## bare (010) β-Ga2O3, C atom (in C4H10Ga; bonded to 3 H and C; 2.4 Å above the adsorbate-free surface's top heavy atom) of reacted GaEt3 (split into C4H10Ga (on O) and C2H5 (on Ga)), surface concentration Γ = 0.73 nm⁻²
HSE06 ΔSCF on r²SCAN+rVV10 geometries results
remark: its lab check passed, but had no case like this; the surface is metastable, as it has a lower form; other products may be lower
C 1s core ionization energy (relative to the vacuum level of the surface with no adsorbate, calibrated using one experimental peak): 290.10 eV

## thermal ALD of W on W(110) from WH2Cp2, then CH3CH2I, then H2, doses: 10 Pa for 2 s then 100 Pa for 10 s then 100 Pa for 10 s, with 5 s purges
a mean-field microkinetic model on rev-vdW-DF2 (worse than guessing on published processes) results
remark: this model missed its lab check; the precursor already loosens a ligand as it lands; the model has no sink for the precursor's carbon, so any that stays limits growth; no growth of W, with solid WC favoured; that may be false, as this functional puts deposition too far uphill
net W deposition per ALD cycle at 300 °C: 0.00 atoms/nm²
net W deposition per ALD cycle at 400 °C: 0.00 atoms/nm²

## amorphous In-Ga-Zn oxide (In:Ga:Zn = 2:3:1), O atom (bonded to 1 In and 2 Ga at 1.83 to 2.16 Å), defect-free, quenched sample 7
r²SCAN with semicore states results
remark: such values missed their lab check; a learned potential made the glass
¹⁷O QCC (C_Q): 5.65 MHz

## amorphous In-Ga mixed oxide with a molar In-to-Ga ratio of 1:2, In atom (bonded to 6 O; to 5 O without the defect; 3.40 Å from the defect) at an O vacancy holding one H (charge -1; as H on metal; the missing O was bonded to 3 Ga; nearest metals Ga at 2.0 Å, Ga at 2.0 Å, Ga at 2.6 Å, In at 3.2 Å and Ga at 3.3 Å)
r2SCAN meta-GGA results
remark: not checked against measurements; a learned potential made the glass; metals trap two of the electrons, and in HSE06 such forms are almost never as stable as charge +1; without the cell's charged background, about 0.2 eV higher per unit of positive charge; with the core hole its sign may differ
initial-state In 1s core-level binding energy shift relative to the In average in the defect-free film: -0.48 eV
In 1s binding energy shift in the initial-state approximation, relative to the same atom without the defect: -0.15 eV

## alpha-quartz SiO2 [#154], vacancy–P complex (V(Si)–P(Si)), total magnetic moment 1 μB for q = 0 and 0 μB for q = -1, metastable configuration at q = 0
HSE06 hybrid DFT results
remark: such barriers missed their lab check, and real ones can be far lower
classical electron trapping barrier from configuration-coordinate potential energy curves, defect charge 0 before capture: 1.91 eV
Marcus barrier for hole capture in charge state -1: 0.06 eV

## the gas-phase reaction NbCl5(NMe3) → NbCl5 + NMe3
a collision-limit estimate on PBE0-D3(BJ) results
remark: not checked against measurements
log10 of the upper-bound first-order rate constant (s⁻¹) in the high-pressure limit at 200 °C: 8.6
log10 of the upper-bound first-order rate constant (s⁻¹) in the high-pressure limit at 300 °C: 10.2
log10 of the upper-bound first-order rate constant (s⁻¹) in the high-pressure limit at 400 °C: 11.3

## S_Si at the coincidence interface of tetragonal MoSi2(110) with elemental Ru(0001), 1.24 nm² of interface per solute atom, supercell with 7:19 surface cells, rotation angle 4.2°, in-plane strains in Ru of 1.6% and 1.3%
r2SCAN meta-GGA results
remark: not checked against measurements; an idealized interface, with no sites tried inside the Ru
segregation energy at the most stable site, relative to a substitutional site in bulk MoSi2 (negative = favorable segregation): -1.21 eV

## hydroxylated monoclinic HfO2(-111), with 2.3 terminal OH and 2.3 bridging OH per nm², reaction O-Mg(C5H5)* + H2O → O-Mg(OH)* + CpH (co-reactant's ligand exchange; following O-H* + MgCp2 → O-Mg(C5H5)* + CpH; the grafted Mg is bonded to two O and one OH of the surface), 1.31 nm² cell
rev-vdW-DF2//r²SCAN+rVV10 results
remark: not checked against measurements
energy of adsorption of the unreacted species (exothermic taken as negative): -1.28 eV
overall reaction energy ΔE (isolated reactants → isolated products): -0.19 eV
overall reaction energy at the most favourable site found (isolated reactants → isolated products): -0.40 eV
reaction energy from isolated reactants to adsorbed products (before desorption): -1.10 eV
energy cost of releasing the product molecule from the surface into the gas phase: 0.91 eV

## interstitial O in amorphous In-Ga-Zn oxide (In:Ga:Zn = 3:2:1), at a site where it rests at charge 0 as a peroxide ion, with O bonded to In at 2.11 Å, In at 2.34 Å, In at 2.56 Å, and O bonded to In at 2.17 Å, In at 2.26 Å, In at 2.31 Å
HSE06 (relaxed in HSE06) results
remark: a learned potential made the glass; not checked against measurements, and a related check on crystals missed; one site in one model; a lower form exists; includes a lasting rearrangement of the glass
(-/2-) double acceptor level below the conduction band: 1.22 eV
(0/2-) transition level above the valence band: 1.61 eV
(-/2-) double acceptor level above the valence band: 1.37 eV

## amorphous WO3, reaction W-O + NH3 → W-NH2 + H-O of one molecule with one W-O bond, at one 1.83 Å bond picked for a low product, with the attacked W bonded to 6 O, and the leaving O to 2 W at an angle of 112° to the bond
PBE0-D3(BJ) on r²SCAN+rVV10 geometries results
remark: a learned potential made the glass; its cells are open ones, with large voids; the attacked bond doesn't fully break
theoretical electronic gap of the cell at k = 0 in the transition state (TS): 3.76 eV
theoretical Eg(Γ) of the product cell: 3.74 eV

## trigonal Pt2Al3 [#164], free-standing wire, 1.18 nm across and running along [2-1-10],, 29-atom Al17Pt12 repeat unit
r2SCAN meta-GGA results
remark: partly reconstructed from the ideal cut
electronic density of states at the Fermi energy, N(EF): 0.339 states/(eV atom)

## Pca2₁ Hf0.5Zr0.5O2 with 6.25% Tb on cation sites, compensated by vacancies on 1.56% of O sites, all stresses relaxed to zero, one SQS model Hf15Zr15Tb2O63, homogeneous (not domain-wall) switching with polar and spacer layers swapped
HSE06 on r²SCAN+rVV10 geometries results
remark: 4f levels left out
theoretical energy band gap (at the transition state): 5.17 eV

## CH3CHO on the Al-terminated (100) surface of NiAl
detailed balance with unit sticking on RPBE//rev-vdW-DF2 results
remark: the same calculation in rev-vdW-DF2 missed its lab check on binding energies
log10(k_des/s⁻¹) at 200 °C: 1.3
log10(k_des/s⁻¹) at 300 °C: 4.2
log10(k_des/s⁻¹) at 400 °C: 6.2

## HfZrO4 [Pc], F on O's site next to W on Hf's site, polar orthorhombic phase, Hf and Zr in alternate (001) planes, charge 0, spin 3/2, on the O site with 2 Hf and 1 Zr at a mean 2.11 Å, about C1 symmetry, nucleus: O with 2 Zr at 2.01 to 2.14 Å and 1 W at 2.06 Å, 2.06 Å from the atom with the most spin
PBEsol on HSE06 geometries results
remark: the sign means little, as η is near 1
eQV_zz/h at the ¹⁷O nucleus: -2.11 MHz

## gas-phase dissociative ionization e⁻ + BMe2(CH2SiMe3) → BMe(CH2SiMe3) + CH3⁺ + 2 e⁻
B2GP-PLYP-D3(BJ)//ωB97X-D3(BJ) results
remark: not checked against measurements
0 K thermochemical threshold energy: 14.09 eV

## α-Al2O3 [#167], Zn–Y complex (Zn(Al)–Y(Al)), charge +1, spin 1, about C1 symmetry, nucleus: O with 4 Al at 1.86 to 2.00 Å, 4.7 Å from the atom with the most spin
r²SCAN on HSE06 geometries results
remark: in a test radical the isotropic part was over 25% off the all-electron value
isotropic ¹⁷O HFCC: -7.08 MHz
anisotropic ¹⁷O hyperfine coupling constant b (A∥ = a + 2b): -7.32 MHz